the carbon-depositing step CCHCHC* → CHCHC* + C* on the (100) face of rhodium was studied in RPBE//rev-vdW-DF2, where its barrier height from the adsorbed reactant to the transition state equals 1.38 eV.
Within rev-vdW-DF2, the reaction C2H4* → 2 CH2* on Si-terminated HfSi(210) (axes b < c < a) (remark: this method missed its lab check) is found to have a barrier height from the adsorbed reactant to the transition state of 1.24 eV and a transition-state energy relative to the gas-phase reactant of 0.41 eV.
Within rev-vdW-DF2, Ru(acac)2(CO)2* ⟶ Ru(acac)2(CO)* + CO* over Ru(0001) at a precoverage of 23.9 B nm⁻² (1.59 nm² cell, acac: acetylacetonate) (remark: this method missed its lab check on clean surfaces' barriers; the surface itself rearranges; the barrier may be too high, as the path starts above the reactants' lowest state; the saddle has no imaginary mode on a rigid slab; the search may have missed a lower arrangement of the layer) is found to have a barrier height from the adsorbed reactant to the transition state of 1.10 eV.
Within RPBE//rev-vdW-DF2, the reaction NiCp2* → Ni(cyclo[CCHCHCHCH])(Cp)* + H* on Ni/Si-terminated NiSi(111) precovered with 7.8 Ni per nm² (1.54 nm² cell) (remark: an adsorbate's ring lies on the surface, and has nearly left its metal; the barrier may be far too high, as the path may not begin at the reactant's lowest pose) is found to have a barrier height from the adsorbed reactant to the transition state of 0.95 eV.
Within r²SCAN+rVV10//rev-vdW-DF2, cleavage of fluorine from surface-bound AlHF, with AlH and F both staying adsorbed, on NiAl(100) terminated by aluminum (remark: the same calculation in rev-vdW-DF2 missed its lab check) is found to have a barrier height from the adsorbed reactant to the transition state of 0.54 eV.
Within RPBE//rev-vdW-DF2, the dissociation of adsorbed SiBr2CH3 into adsorbed CH3 and SiBr2 on Si-terminated hexagonal MoSi2(10-11) (remark: only an estimate, as no saddle converged) is found to have a barrier height from the adsorbed reactant to the transition state of 0.97 eV.
Within rev-vdW-DF2, the elementary step acacH* → acac* + H* on the (100) surface of iridium (Hacac: acetylacetone (enol), acac: acetylacetonate) (remark: this method missed its lab check) is found to have a barrier height from the adsorbed reactant to the transition state of 0.86 eV and a transition-state energy relative to the gas-phase reactant of -1.39 eV.
the reaction cyclo[CH(Si)CHCHCHCH]* → (Cp)* + Si* on Si-terminated Mo5Si3(110) was studied in optB88-vdW//rev-vdW-DF2 (remark: the same calculation in rev-vdW-DF2 missed its lab check), where its barrier height from the adsorbed reactant to the transition state equals 0.96 eV.
the CCCC(CF2)O* → CCCC(CF)O* + F* step on the (001) face of Al/Cu-terminated η2-CuAl, indexed with b < c < a was studied in RPBE//rev-vdW-DF2 (remark: the saddle has no imaginary mode on a rigid slab; the saddle is mainly another motion than the bond's breaking), where its barrier height from the adsorbed reactant to the transition state equals 0.31 eV.
Within rev-vdW-DF2, the surface reaction CH2N* → CH2* + N* over θ-CuAl2(101) (Al/Cu termination) (remark: this method missed its lab check) is found to have a barrier height from the adsorbed reactant to the transition state of 1.32 eV.
the surface step Co(CO)2(ads) → Co(CO)(ads) + CO(ads) on Al/Co-terminated CoAl(110) with a preadsorbed CO coverage of 6.6 nm⁻² (simulation cell of 0.91 nm² in the surface plane) was studied in optB88-vdW//rev-vdW-DF2 (remark: the same calculation in rev-vdW-DF2 missed its lab check on clean surfaces' barriers; the program warned about an electronic state; the layer rearranges into a higher form than its reference, and a lower one may exist), where its barrier height from the adsorbed reactant to the transition state equals 0.80 eV.
the elementary step *Pt(CH3C(O)CHC(CH2)O)(acac) → *Pt(acac) + *CH3C(O)CHC(CH2)O over Pt(111) (acac: acetylacetonate) was studied in RPBE//rev-vdW-DF2 (remark: DFT didn't follow the whole path; the saddle is mainly another motion than the bond's breaking), where its barrier height from the adsorbed reactant to the transition state equals 0.61 eV.
the dissociation of SiH3N(CH3)2* into N(CH3)2* and SiH3* on the Si-terminated CoSi2(111) slab precovered by PF3 at 1.8 per nm² (simulation cell of 1.12 nm² in the surface plane) was studied in rev-vdW-DF2 (remark: this method missed its lab check on clean surfaces' barriers; a lower path may have been missed), where its barrier height from the adsorbed reactant to the transition state equals 0.38 eV.
Within RPBE//rev-vdW-DF2, Al(N(CH3)2)3Br* → Al(N(CH3)2)2Br* + N(CH3)2* on the Al-terminated D0₂₃ ZrAl3(110) surface is found to have a barrier height from the adsorbed reactant to the transition state of 0.34 eV.
Within RPBE//rev-vdW-DF2, dissociation of adsorbed MoO2Br2 into MoO2Br* and Br* on Si-terminated Mo3Si(110) bearing 3.7 N(CH3)2 per nm² (simulation cell of 1.35 nm² in the surface plane) (remark: the layer rearranges into a higher form than its reference, and a lower one may exist; the barrier may be too high, as the path starts above the reactants' lowest state; the search may have missed a lower arrangement of the layer; the reactant is unbound in this method, so this means little) is found to have a barrier height from the adsorbed reactant to the transition state of 0.15 eV.
the reaction Rh(CH2CHCH2)(CO)2* → Rh(CH2CHCH2)(CO)* + CO* on Si-terminated MnP-type RhSi(011) (axes b < a < c) precovered with 7.6 CH3 per nm² (simulation cell of 1.58 nm² in the surface plane) was studied in RPBE//rev-vdW-DF2 (remark: the layer rearranges into a higher form than its reference, and a lower one may exist; the barrier may be far too high, as the path may not begin at the reactant's lowest pose; the search may have missed a lower arrangement of the layer; the reactant is unbound in this method, so this means little), where its barrier height from the adsorbed reactant to the transition state equals 0.72 eV.
the dissociation of adsorbed Ru(CO)4 into adsorbed Ru(CO)3 and CO on the Al-terminated RuAl(100) surface precovered with 14.9 aluminum atoms per nm² (simulation cell of 1.07 nm² in the surface plane) was studied in RPBE//rev-vdW-DF2 (remark: the layer is metastable; the top lies below the separated reactants or products), where its barrier height from the adsorbed reactant to the transition state equals -0.01 eV and its transition-state energy relative to the gas-phase reactant equals -1.45 eV.
the reaction NH3* → NH2* + H* on Ru/Si-terminated CsCl-type RuSi(110) precovered with 10.3 Si per nm² (0.97 nm² cell) was studied in optB88-vdW//rev-vdW-DF2 (remark: the same calculation in rev-vdW-DF2 missed its lab check on clean surfaces' barriers), where its barrier height from the adsorbed reactant to the transition state equals 0.55 eV, its Ea,rev (from separately adsorbed products) equals 0.77 eV, its transition-state energy relative to the gas-phase reactant equals -0.27 eV and its TS energy shift, covered minus clean surface, gas-referenced equals -0.67 eV.
the reaction Hf(cyclo[CCHCHCHCH])(NH)Cl* → Hf(cyclo[CCHCHCHCH])Cl* + NH* on Hf/N-terminated HfN(100) was studied in rev-vdW-DF2 (remark: this method missed its lab check), where its barrier height from the adsorbed reactant to the transition state equals 2.14 eV.
the formation of SiH3SiH2SiH2* and H* from Si3H8* on the Co/Si-terminated CoSi(100) slab at an initial coverage of 13.7 Si* per nm² (simulation cell of 1.17 nm² in the surface plane) was studied in optB88-vdW//rev-vdW-DF2 (remark: the same calculation in rev-vdW-DF2 missed its lab check on clean surfaces' barriers), where its barrier height from the adsorbed reactant to the transition state equals 0.77 eV, its Ea,rev (from separately adsorbed products) equals 1.83 eV and its transition-state energy relative to the gas-phase reactant equals 0.08 eV.
Within rev-vdW-DF2, the elementary step CH3CH(CH3)OH* → CH3CH(CH3)O* + H* on N(CH3)2-covered Mo(110) with 4.5 preadsorbed N(CH3)2 per nm² (simulation cell of 1.12 nm² in the surface plane) (remark: this method missed its lab check on clean surfaces' barriers; the layer rearranges into a higher form than its reference, and a lower one may exist) is found to have a barrier height from the adsorbed reactant to the transition state of 0.43 eV.
Within r²SCAN+rVV10//rev-vdW-DF2, the reaction SiH3CH3* → CH3* + SiH3* on Ni-terminated δ-Ni2Si(100) (axes b < a < c) precovered with 5.7 CO per nm² (simulation cell of 1.05 nm² in the surface plane) (remark: the same calculation in rev-vdW-DF2 missed its lab check on clean surfaces' barriers; the layer rearranges into a higher form than its reference, and a lower one may exist; only an estimate, as no saddle converged) is found to have a barrier height from the adsorbed reactant to the transition state of 1.85 eV, an Ea,rev (from separately adsorbed products) of 1.55 eV and a transition-state energy relative to the gas-phase reactant of 0.22 eV.
dissociation of adsorbed HCl into Cl and H on the mixed Al/Rh-terminated (110) surface of RhAl at a precoverage of 6.9 Cl per nm² (simulation cell of 1.01 nm² in the surface plane) was studied in r²SCAN+rVV10//rev-vdW-DF2 (remark: the same calculation in rev-vdW-DF2 missed its lab check on clean surfaces' barriers; an adsorbed state may be short-lived), where its barrier height from the adsorbed reactant to the transition state equals 0.30 eV.
Within RPBE//rev-vdW-DF2, the reaction TiCpCl3* → TiCl3* + (Cp)* on Al-terminated Al3Ti(110) precovered with 5.0 C2H5 per nm² (1.4 nm² cell) (remark: the program warned about an electronic state; the layer rearranges into a higher form than its reference, and a lower one may exist; a lower path, on which other bonds change too, may exist; the reactant is unbound in this method, so this means little) is found to have a barrier height from the adsorbed reactant to the transition state of 4.88 eV.